crystal & symmetry & theory & formation energy [eV/atom] \\
\hline
Ir5Ga3 & Cmmm & DFT (r2SCAN) & -0.24 \\
rhombohedral CaPb(BO$_{3}$)$_{2}$ & R-3 & DFT (r2SCAN) & -2.35 \\